DFT results

compound & space group & case & functional & ⟨d(S–Si)⟩ (defect S, 3 neighbors, 64-site cell, 1 k-point) [Å] \\
\hline
diamond cubic Si & No. 227 & substitutional Bi atom paired with a substitutional S atom, Cs configuration, almost trigonal C3v, q = 0 & RPBE at r2SCAN's lattice & 2.326 \\